{"compound": "strontium indium oxide Sr₃In₂O₆", "space_group": "I4/mmm, tetragonal", "system": "on the lattice of Sr3Ga2O6", "method": "HSE06 hybrid DFT", "calculated energy band gap [eV]": 2.8}
{"compound": "LaSc2Ni", "space_group": "P4/mmm", "method": "PET-OMat-S (machine-learned potential)", "remark": "without LO-TO splitting", "highest Γ-point phonon frequency [cm-1]": 223}